First-principles data

Al(CH₃)Cl₂ at Al-terminated ZrAl₃(110) (D0₂₃ phase)
functional: rev-vdW-DF2
zero-point energy change on adsorption (ΔZPE): 0 eV
net Bader charge of the adsorbate: -1.08 e
work function change upon adsorption at one adsorbate per 1.47 nm²: 0.30 eV
ω_max of the adsorbate (harmonic): 3002 cm⁻¹